Formula, Space group, System, Functional, Remark, Result
CaLiSb2, I4/mmm, -, GGA-PBEsol, -, bulk modulus B 39 GPa
IrRh2Fe3Pt2, Fmmm, -, r²SCAN, -, magnetic moment 1.40 μB/atom
Ru2CoNiAl4, P4/mmm, -, MACE-MPA-0 (machine-learned potential), -, volume 12.8 Å3/atom
Na3CrH6, "C2/m, no. 12", "(001) biaxial strain, ε = -1.5%", GGA-PBEsol, -, optical absorption threshold at 10 per micron 3.292 eV; reflectance at 589 nm 12.60 %; 589 nm refractive index 2.100; optical extinction coefficient at a wavelength of 589 nm 0.000; 193 nm refractive index 1.745; optical extinction coefficient at a wavelength of 193 nm 1.383
KMn4As3, "P4/mmm, no. 123", -, optPBE-vdW, doubtful: it relaxed to a cell whose proportions differ from the given one's by over 8%, electronic DOS in a window of about ±0.2 eV centered on the Fermi energy 0.611 states/eV per atom; spin polarization near the Fermi level -26.55 %; maximum site-projected spin moment 2.367 μ_B
TiPt2Se4Te2, "Cm, no. 8", -, MACE-MPA-0 (machine-learned potential), doubtful: it includes the strain energy of another functional's geometry, formation energy -0.55 eV per atom
Hf2TiSiO8, "P2/m, no. 10", -, r²SCAN, -, shortest bond length from Hf to its first coordination sphere 2.021 Å; longest Hf bond length in the first coordination shell 2.108 Å
KNiO6I, "P312, no. 149", -, r²SCAN, -, c33 60.01 GPa; c44 17.76 GPa; Poisson's ratio (Voigt–Reuss–Hill average) 0.276; aggregate compressional wave velocity V_P 5.120 km s⁻¹; shear sound speed (polycrystalline) 2.849 km s⁻¹; Debye characteristic temperature from elastic data 388.8 K